DFT results

At the transition-state theory on r2SCAN+rVV10 level, the reaction Si-H + NH3 → Si-NH2 + H2 of one molecule with one Si-H bond in non-crystalline SiCN hydrogenated to 39 at.% H (cell formula Si36N22C28H54) (one site selected as typical, initial bond length 1.49 Å, attacked Si linked to 1 H and 3 C, leaving-group H to 1 Si) (remark: not checked against measurements; the glass is a bond-switching model; no tunnelling or back reaction) shows a log10 prefactor (s⁻¹, incl. ZPE term, 900 °C) of 13.1.
According to transition-state theory on r2SCAN+rVV10, the reaction Si-CH3 + NH3 → Si-NH2 + CH4 of one molecule with one Si-CH3 bond in porous organosilicate glass (SiCOH) with two methyl groups to three Si (modelled as Si27C18O45H54) (at one 1.84 Å bond picked as typical, with the attacked Si bonded to 3 O and 1 C, and the leaving C to 3 H and 1 Si at angles of 109°, 111° and 112° to the bond) (remark: not checked against measurements; the glass is a bond-switching model; no tunnelling or back reaction) has a log10 prefactor (s⁻¹, incl. ZPE term, 900 °C) of 11.3.